At the DFT-r2SCAN level, an O vacancy holding one H in amorphous InGaZnO4 (charge +1, with H bonded to Zn at 1.80 Å, Ga at 1.83 Å, In at 2.27 Å, and 2.53 Å from the nearest O) (remark: a learned potential made the glass; this method's wavenumbers just missed their lab check) shows a harmonic ν_max of H of 1224 cm^-1 and a net charge on H by Bader partitioning of -0.49 e. At the DFT-r2SCAN level, an O vacancy holding one H in amorphous Ga-Zn oxide (Ga:Zn = 1:1) (defect charge -1, H bridging two Ga at 1.59 and 2.14 Å, H to nearest O 2.64 Å) (remark: a learned potential made the glass; this method's wavenumbers just missed their lab check) shows a harmonic ν_max of H of 1798 cm^-1 and a net charge on H by Bader partitioning of -0.45 e. According to DFT-r2SCAN, V_O containing one H in a-Ga2O3 (defect charge +1, H bridging two Ga at 1.61 and 1.77 Å, H to nearest O 2.33 Å) (remark: a learned potential made the glass; this method's wavenumbers just missed their lab check) has a harmonic ν_max of H of 1815 cm^-1 and a net charge on H by Bader partitioning of -0.47 e. At the DFT-r2SCAN level, substitutional hydrogen on an oxygen site, H_O, in amorphous indium gallium zinc oxide (In:Ga:Zn = 5:1:6) (defect charge -1, H bridging two In at 1.80 and 2.05 Å, H to nearest O 2.25 Å) (remark: a learned potential made the glass; this method's wavenumbers just missed their lab check) shows a harmonic ν_max of H of 1601 cm^-1 and a net charge on H by Bader partitioning of -0.46 e. At the DFT-r2SCAN level, interstitial hydrogen in amorphous indium gallium zinc oxide (In:Ga:Zn = 3:1:2) (Zn–H–In bridge in charge state -1, Zn–H 1.72 Å, H–In 1.82 Å, min. H···O separation 2.58 Å) (remark: a learned potential made the glass; this method's wavenumbers just missed their lab check) shows a harmonic ν_max of H of 1667 cm^-1 and a net charge on H by Bader partitioning of -0.44 e. According to DFT-r2SCAN, substitutional hydrogen on an oxygen site, H_O, in amorphous indium gallium zinc oxide (In:Ga:Zn = 2:1:1) (q = +1, H bound to 3 In at 1.83/2.18/2.44 Å, closest H···O contact 2.65 Å) (remark: a learned potential made the glass; this method's wavenumbers just missed their lab check) has a harmonic ν_max of H of 1430 cm^-1 and a net charge on H by Bader partitioning of -0.43 e. At the DFT-r2SCAN level, interstitial hydrogen in amorphous indium gallium zinc oxide (In:Ga:Zn = 1:4:1) (Ga–H–Zn bridge in charge state -1, Ga–H 1.66 Å, H–Zn 1.91 Å, min. H···O separation 2.47 Å) (remark: a learned potential made the glass; this method's wavenumbers just missed their lab check) shows a harmonic ν_max of H of 1532 cm^-1 and a net charge on H by Bader partitioning of -0.48 e. According to DFT-r2SCAN, a-In-Ga-O (In:Ga = 3:1) containing an H_i defect (q = -1, H–Ga = 1.54 Å, nearest O at 2.46 Å from H) (remark: a learned potential made the glass; this method's wavenumbers just missed their lab check) has a harmonic ν_max of H of 2050 cm^-1 and a net charge on H by Bader partitioning of -0.37 e. According to DFT-r2SCAN, interstitial H in amorphous In-Ga-Zn oxide (In:Ga:Zn = 3:2:1) (charge -1, with H bonded to In at 1.75 Å, and 2.40 Å from the nearest O) (remark: a learned potential made the glass; this method's wavenumbers just missed their lab check) has a harmonic ν_max of H of 1621 cm^-1 and a net charge on H by Bader partitioning of -0.39 e. At the DFT-r2SCAN level, an O vacancy holding one H in amorphous In-Zn oxide (In:Zn = 1:5) (defect charge +1, H bridging two In at 1.82 and 2.29 Å, H to nearest O 2.79 Å) (remark: a learned potential made the glass; this method's wavenumbers just missed their lab check) shows a harmonic ν_max of H of 1365 cm^-1 and a net charge on H by Bader partitioning of -0.43 e. According to DFT-r2SCAN, interstitial hydrogen in amorphous indium gallium zinc oxide (In:Ga:Zn = 2:3:1) (defect charge -1, H bridging two In at 1.79 and 2.06 Å, H to nearest O 2.49 Å) (remark: a learned potential made the glass; this method's wavenumbers just missed their lab check) has a harmonic ν_max of H of 1640 cm^-1 and a net charge on H by Bader partitioning of -0.43 e. At the DFT-r2SCAN level, substitutional hydrogen on an oxygen site, H_O, in amorphous indium gallium zinc oxide (In:Ga:Zn = 2:1:2) (q = +1, H–In = 1.75 Å, nearest O at 2.89 Å from H) (remark: a learned potential made the glass; this method's wavenumbers just missed their lab check) shows a harmonic ν_max of H of 1633 cm^-1 and a net charge on H by Bader partitioning of -0.36 e.